First-principles data

Formula; Symmetry; System; Theory; Remark; Energy of substitution [eV]
Cd₂S₄SeZn₃; Cm; As on the S site (site 4 of 4), 1 of 12 replaced; PET-OMat-S+D3(BJ) (machine-learned potential); -; 2.33
CNb; I4/mmm; Ti on the Nb site, (001)-oriented, in-plane biaxial strain of -0.8%, 1 of 16 sites doped; SevenNet-l3i5 (machine-learned potential); -; -1.12
corundum-type In₂O₃; R3̄c; Hg on the In site, 1 of 12 replaced; DFT (PBE); -; 4.57
TaNbO5; Pm; H substituting for O (next to 2 Ta), 1 in 20; DFT (PBEsol); -; 3.84
AlGa₂GeLi₂; P1; Cd on the Ga site (site 3 of 4), 1 of 8 replaced; DFT (PBEsol); -; 0.48
TiNbCo4; F-43m; V substituting for Nb, 1 in 4; PET-OMat-S (machine-learned potential); -; 0.41
SnGe2C; R3m; Ga substituting for Ge (next to 3 Ge and 1 Sn), 1 in 14; PET-OMat-S (machine-learned potential); -; 0.23
MoS₄Zr; P6̄m2; Cl on the S site (next to 3 Zr), (0001)-oriented, in-plane biaxial strain of -1.6%, 1 of 16 sites doped; PBE+D3(BJ); -; -0.84
pyrargyrite Ag₃S₃Sb; -; Sn on the Sb site, 1 of 6 replaced; DFT (PBEsol); doubtful: it includes the strain energy of another functional's geometry; -0.09
zinc-blende SiGe; F-43m; N substituting for Ge, 1 in 16; revPBE; doubtful: it includes the strain energy of another functional's geometry; 2.03
ordered Hf₀.₅Ti₀.₅H₂; R3̄m; Fe on the Ti site, 1 of 4 replaced; DFT (PBEsol); doubtful: it includes the strain energy of another functional's geometry; 2.17
In4PAs3; R3m; C substituting for As (site 1 of 3), 1 in 12; PET-OMat-S (machine-learned potential); -; 3.11